Crystal, System, Method, Remark, Calculated band centre of the majority-spin Ga s impurity band in the band gap above the VBM [eV], "Calculated minimum energy of the majority-spin Ga s impurity band in the band gap, measured from the valence-band edge [eV]", Calculated upper band edge of the in-gap Ga s level (majority spin) above the VB edge [eV], Electron filling of the spin-majority Ga s-derived gap level [%], Ga-projected weight of the majority-spin Ga s level within the bandgap [%]
"c-ZnS:Ga (F-43m) with Ga_Zn on 6.25% of Zn sites, 1.6×10²¹ cm⁻³", "periodic array of neutral dopants, at the undoped r2SCAN lattice, no spin-orbit coupling", LAK on r2SCAN geometries, not checked against measurements, 2.70, 2.51, 2.75, 100, 40